formula & space group & case & functional & remark & result & lab value \\
\hline
3C-SiC & No. 216 & - & PET-OMAD-S (machine-learned potential) & - & longitudinal wave velocity of the polycrystalline aggregate 11.73 km/s; polycrystalline shear wave velocity 7.327 km/s; θ$_{D}$^el 1103 K & longitudinal speed of sound 11.2 km/s (cubic), Debye temperature 1200 K (3C, 300 K); SiC (phase not stated): transverse speed of sound 7485 m/s (ceramic) \\
chalcopyrite CuBSe2 & I-42d & +3% uniaxial strain along [110], other dimensions held & DFT (PBEsol) & - & static relative permittivity 11.1 & - \\
Ni$_{2}$ZnGe & No. 123 & - & HSE06 hybrid DFT & - & mean atomic volume 11.9 Å³/atom & - \\
CsRbSbF$_{5}$ & No. 38 & - & r²SCAN+SOC & doubtful: it includes the strain energy of another functional's geometry & E$_{mix}$ (ref. Rb$_{2}$SbF$_{5}$ and Cs$_{2}$SbF$_{5}$, both Cmcm) 6.010 meV/atom & - \\
MgMoCu$_{2}$ & No. 123 & - & r2SCAN meta-GGA & - & C$_{13}$ 108.0 GPa; C$_{33}$ 163.7 GPa; C$_{44}$ 105.8 GPa; isotropic Poisson ratio (VRH) 0.298; longitudinal wave velocity of the polycrystalline aggregate 5.402 km/s; polycrystalline shear wave velocity 2.897 km/s & - \\
CaGaAlS$_{4}$ & No. 125 & - & CAM-B3LYP & - & C$_{33}$ 137.3 GPa; C$_{44}$ 22.71 GPa; isotropic Poisson ratio (VRH) 0.261; longitudinal wave velocity of the polycrystalline aggregate 5.083 km/s; polycrystalline shear wave velocity 2.892 km/s; θ$_{D}$^el 338.2 K & - \\
Li2GaAlSe4 & I-42m & - & DFT (PBEsol) & doubtful & hole conductivity effective mass (directional harmonic mean) 1.044 m_0 & - \\
Sr$_{2}$CaPbTe$_{4}$ & No. 10 & under uniaxial strain of +0.5% in the [001] direction & DFT (PBEsol) & - & static relative permittivity 17.1 & - \\
NiBiSe & No. 31 & - & rVV10 & - & enthalpy of formation -0.21 eV atom⁻¹ & - \\
RuCoNiAl$_{3}$ & No. 156 & - & SCAN & - & enthalpy of formation -0.79 eV atom⁻¹ & - \\
Li$_{3}$AsSe$_{4}$ & No. 215 & - & r2SCAN meta-GGA & - & direction-averaged lattice contribution to the thermal conductivity at 300 K 4.396 W/m·K; isotopically pure lattice thermal conductivity κ$_{pure}$ at 300 K, averaged over x, y and z 4.564 W/m·K & - \\
Sc$_{3}$AlN$_{4}$ & No. 221 & - & SOGGA11 & - & calculated VBM–CBM gap 0.58 eV & - \\
BaCu$_{4}$As$_{2}$ & No. 65 & at 15 GPa & r2SCAN meta-GGA & - & softest optical mode frequency at q = 0 (negative if unstable) 50.33 1/cm & - \\
SrMgAl$_{2}$ & No. 160 & - & HSEsol & - & DOS within ~0.2 eV of E$_{F}$ 0.526 states/eV per atom; average Fermi velocity 5.542 10⁵ m/s & - \\
BeLi$_{2}$SiTe$_{4}$ & No. 82 & - & r2SCAN meta-GGA & - & CBM effective mass 0.62 m_0 & - \\
MnSnN2 & I-42d & - & DFT (PBEsol) & not the ground state; without LO-TO splitting & maximum zone-center phonon frequency (no LO-TO splitting) 580 1/cm & - \\
L10 TaIr & - & - & DFT-LDA & - & θ$_{D}$^el 335.0 K & - \\
NbIrCuAl & No. 216 & - & DFT-LDA & - & mean atomic volume 14.1 Å³/atom & - \\
MgHgZnSe$_{3}$ & No. 8 & - & HISS & - & CBM effective mass 0.15 m_0 & - \\
CaSc$_{2}$O$_{4}$ & No. 227 & - & v2-sregTM & - & CBM effective mass 0.86 m_0 & - \\
MgScIrPt & P4mm & - & DFT-LDA & - & calculated VBM–CBM gap 0.00 eV & - \\
Si$_{5}$C & No. 119 & ε$_{biax}$ = +0.75% in the (001) plane & r2SCAN meta-GGA & - & DOS within ~0.2 eV of E$_{F}$ 0.028 states/eV per atom; strain energy 1.249 meV/atom; average in-plane stress (σ$_{xx}$ + σ$_{yy}$)/2 (tensile > 0) 1.630 GPa & - \\
Mg$_{2}$Pt & No. 15 & - & PET-OMAD-S (machine-learned potential) & - & mean atomic volume 16.6 Å³/atom & - \\
Tl$_{3}$In$_{2}$Cl$_{2}$Br$_{3}$ & No. 8 & ε$_{biax}$ = +1.2% in the (001) plane & HSE06 hybrid DFT & - & unit-cell edge length a 15.76 angstrom; lattice constant b 4.752 angstrom; lattice constant c 11.33 angstrom; ρ 5.184 g/cm^3; nearest-neighbor distance averaged over all atoms 3.281 angstrom; shortest In–X distance (X in the first shell) 3.245 angstrom & - \\